Computed values

* amorphous GaZnO_x (Ga/Zn = 1/5), Zn atom (with a share of the trapped electrons; neighbours O at 1.95, 2.09 and 2.10 Å; nearest metal Zn at 2.46 Å; 3.05 Å from the defect) at interstitial H (charge -1; as a hydroxyl; nearest metals Zn at 2.5 Å, Zn at 2.6 Å, Zn at 2.7 Å, Zn at 3.0 Å and Zn at 3.0 Å): HSE06 on r2SCAN geometries (remark: such values missed their lab check; a learned potential made the glass; it may ionize in a larger cell; metals trap two of the electrons, and in HSE06 such forms are almost never as stable as charge +1) C_Q (e²qQ/h) of ⁶⁷Zn -17.4 MHz, η (EFG) 0.77
* amorphous InGaZnO4 with a low mass density of 4.75 g cm⁻³, Zn atom (bonded to 4 O at 1.91 to 2.12 Å), defect-free, quenched sample 6: r2SCAN with semicore states (remark: such values missed their lab check; a learned potential made the glass; the sign means little, as η is near 1) C_Q (e²qQ/h) of ⁶⁷Zn 24.9 MHz
* amorphous oxide with a metal composition of In:Ga:Zn = 1:1:2, Zn atom (bonded to 4 O; 3.95 Å from the defect) at an O vacancy (charge 0; the missing O was bonded to 1 In and 2 Ga; nearest metals Ga at 1.5 Å, Ga at 1.6 Å, In at 2.3 Å, Zn at 3.1 Å and Ga at 3.4 Å): LAK on r2SCAN geometries (remark: such values missed their lab check; a learned potential made the glass) C_Q (e²qQ/h) of ⁶⁷Zn -26.1 MHz
* amorphous In-Ga-Zn oxide (In:Ga:Zn = 2:1:1), Zn atom (bonded to 4 O at 1.88 to 1.98 Å), defect-free, quenched sample 7: LAK on r2SCAN geometries (remark: such values missed their lab check; a learned potential made the glass) C_Q (e²qQ/h) of ⁶⁷Zn 13.5 MHz
* amorphous oxide with a metal composition of In:Ga:Zn = 5:1:3, Zn atom (bonded to 4 O; 2.47 Å from the defect) at an O vacancy holding two H (charge +2; as one H on metal and a hydroxyl; the missing O was bonded to 3 In and 1 Ga; nearest metals Ga at 1.8 Å, In at 2.3 Å, In at 2.3 Å, In at 2.3 Å and In at 3.5 Å): HSE06 on r2SCAN geometries (remark: such values missed their lab check; a learned potential made the glass) C_Q (e²qQ/h) of ⁶⁷Zn 16.7 MHz
* amorphous oxide with a metal composition of In:Ga:Zn = 1:1:4, Zn atom (bonded to 4 O at 1.86 to 2.10 Å), defect-free, quenched sample 1: r2SCAN with semicore states (remark: such values missed their lab check; a learned potential made the glass; the sign means little, as η is near 1) C_Q (e²qQ/h) of ⁶⁷Zn 21.6 MHz
* amorphous GaZnO_x (Ga/Zn = 1/2), Zn atom (bonded to 4 O and 1 H; to 4 O without the defect; 1.70 Å from the defect) at interstitial H (charge -1; as H on metal; nearest metals Zn at 1.6 Å, Zn at 1.7 Å, Zn at 2.9 Å, Ga at 3.0 Å and Zn at 3.2 Å): HSE06 on r2SCAN geometries (remark: such values missed their lab check; a learned potential made the glass; usually not the lowest form at this charge) C_Q (e²qQ/h) of ⁶⁷Zn 15.9 MHz
* amorphous InZnO_x (In/Zn = 1/1), Zn atom (bonded to 4 O; 3.44 Å from the defect) at an O vacancy (charge 0; the missing O was bonded to 2 In and 1 Zn; nearest metals In at 1.7 Å, Zn at 1.7 Å, In at 1.8 Å, Zn at 3.4 Å and Zn at 3.5 Å): LAK on r2SCAN geometries (remark: such values missed their lab check; a learned potential made the glass) C_Q (e²qQ/h) of ⁶⁷Zn 21.1 MHz
* amorphous oxide with a metal composition of In:Ga:Zn = 4:2:3, Zn atom (bonded to 4 O at 1.91 to 2.13 Å), defect-free, quenched sample 2: r2SCAN with semicore states (remark: such values missed their lab check; a learned potential made the glass) C_Q (e²qQ/h) of ⁶⁷Zn 33.7 MHz
* amorphous In-Ga-Zn oxide (In:Ga:Zn = 5:1:6), Zn atom (bonded to 4 O; 2.42 Å from the defect) at interstitial H (charge -1; as a hydroxyl; nearest metals Zn at 2.4 Å, Zn at 2.5 Å, In at 2.5 Å, Zn at 2.5 Å and In at 2.9 Å): DFT (r2SCAN) (remark: such values missed their lab check; a learned potential made the glass; metals trap two of the electrons, and in HSE06 such forms are almost never as stable as charge +1; includes a lasting rearrangement of the glass) C_Q (e²qQ/h) of ⁶⁷Zn -23.2 MHz, η (EFG) 0.57
* amorphous oxide with a metal composition of In:Ga:Zn = 1:3:2, Zn atom (bonded to 4 O; 3.51 Å from the defect) at interstitial H (charge -1; as H on metal; nearest metals Ga at 1.5 Å, Zn at 2.5 Å, In at 2.5 Å, Ga at 3.0 Å and Zn at 3.4 Å): DFT (r2SCAN) (remark: such values missed their lab check; a learned potential made the glass; usually not the lowest form at this charge) C_Q (e²qQ/h) of ⁶⁷Zn 23.9 MHz, η (EFG) 0.26
* amorphous GaZnO_x (Ga/Zn = 5/1), Zn atom (bonded to 3 O; to 4 O without the defect; 3.18 Å from the defect) at interstitial H (charge -1; as a hydroxyl; nearest metals Ga at 2.5 Å, Ga at 2.6 Å, Ga at 2.6 Å, Ga at 2.7 Å and Ga at 2.8 Å): LAK on r2SCAN geometries (remark: such values missed their lab check; a learned potential made the glass; metals trap two of the electrons, and in HSE06 such forms are almost never as stable as charge +1) C_Q (e²qQ/h) of ⁶⁷Zn 45.9 MHz
* amorphous In-Zn oxide (In:Zn = 1:3), Zn atom (neighbours O at 1.93, 1.96, 1.96 and 2.06 Å; nearest metal Zn at 2.63 Å; 2.61 Å from the defect) at interstitial H (charge +1; as a hydroxyl; nearest metals Zn at 2.4 Å, Zn at 2.5 Å, Zn at 2.6 Å, In at 2.7 Å and Zn at 2.8 Å): DFT (r2SCAN) (remark: such values missed their lab check; a learned potential made the glass; includes a lasting rearrangement of the glass) C_Q (e²qQ/h) of ⁶⁷Zn 25.6 MHz, η (EFG) 0.59
* amorphous InZnO_x (In/Zn = 1/5), Zn atom (neighbours O at 1.89, 1.96 and 2.00 Å; H at 1.71 Å; nearest metal Zn at 2.77 Å; 1.71 Å from the defect) at an O vacancy holding one H (charge +1; as H on metal; the missing O was bonded to 1 In and 3 Zn; nearest metals Zn at 1.9 Å, Zn at 2.0 Å, In at 2.4 Å, Zn at 2.8 Å and Zn at 3.1 Å): LAK on r2SCAN geometries (remark: such values missed their lab check; a learned potential made the glass) C_Q (e²qQ/h) of ⁶⁷Zn -14.5 MHz, η (EFG) 0.65
* amorphous oxide with a metal composition of In:Ga:Zn = 2:1:3, Zn atom (neighbours O at 1.89, 1.90, 2.02 and 2.02 Å; nearest metal Ga at 2.88 Å; 2.48 Å from the defect) at interstitial H (charge +1; as a hydroxyl; nearest metals Zn at 2.5 Å, Zn at 2.5 Å, In at 2.7 Å, Zn at 2.7 Å and In at 3.0 Å): DFT (r2SCAN) (remark: such values missed their lab check; a learned potential made the glass) C_Q (e²qQ/h) of ⁶⁷Zn -23.8 MHz, η (EFG) 0.29
* amorphous In-Ga-Zn oxide (In:Ga:Zn = 3:1:1), Zn atom (bonded to 4 O at 1.95 to 2.13 Å), defect-free, quenched sample 1: LAK on r2SCAN geometries (remark: such values missed their lab check; a learned potential made the glass) C_Q (e²qQ/h) of ⁶⁷Zn 25.6 MHz
* amorphous oxide with a metal composition of In:Ga:Zn = 4:1:1, Zn atom (bonded to 4 O; to 5 O without the defect; 2.53 Å from the defect) at an O vacancy (charge 0; the missing O was bonded to 1 In, 1 Ga and 2 Zn; nearest metals Ga at 1.6 Å, In at 1.7 Å, Zn at 2.4 Å, Zn at 2.5 Å and Zn at 3.5 Å): HSE06 on r2SCAN geometries (remark: such values missed their lab check; a learned potential made the glass; the sign means little, as η is near 1) C_Q (e²qQ/h) of ⁶⁷Zn -13.8 MHz
* amorphous In-Ga-Zn oxide (In:Ga:Zn = 2:1:2), Zn atom (neighbours O at 1.94, 1.95 and 2.08 Å; H at 1.70 Å; nearest metal Zn at 2.75 Å; 1.7 Å from the defect) at interstitial H (charge -1; as H on metal; nearest metals Zn at 1.7 Å, In at 1.8 Å, In at 2.4 Å, In at 3.1 Å and Zn at 3.6 Å): DFT (r2SCAN) (remark: such values missed their lab check; a learned potential made the glass; usually not the lowest form at this charge) C_Q (e²qQ/h) of ⁶⁷Zn -21.8 MHz, η (EFG) 0.66
* amorphous InZnO_x (In/Zn = 1/2), Zn atom (bonded to 4 O at 1.91 to 2.02 Å) (the lower in coupling of 2 such), defect-free, quenched sample 1: HSE06 on r2SCAN geometries (remark: such values missed their lab check; a learned potential made the glass; the sign means little, as η is near 1) C_Q (e²qQ/h) of ⁶⁷Zn -17.7 MHz
* amorphous oxide with a metal composition of In:Ga:Zn = 3:1:2, Zn atom (bonded to 4 O; 3.45 Å from the defect) at an O vacancy (charge 0; the missing O was bonded to 2 In and 1 Ga; nearest metals In at 1.5 Å, In at 1.6 Å, Ga at 2.9 Å, Ga at 3.1 Å and In at 3.4 Å): HSE06 on r2SCAN geometries (remark: such values missed their lab check; a learned potential made the glass; it may ionize in a larger cell; includes a lasting rearrangement of the glass) C_Q (e²qQ/h) of ⁶⁷Zn 25.1 MHz